Calculated properties

## ScNi15Zn4 (P4/mmm)
r2SCAN results
scandium 3d occupation number per atom: 2.1
occupied Sc 3d band center relative to the Fermi level: -2.56 eV
nickel 3d occupation number per atom: 8.9
occupied Ni 3d band center relative to the Fermi level: -1.88 eV
zinc 3d occupation number per atom: 10
occupied Zn 3d band center relative to the Fermi level: -7.24 eV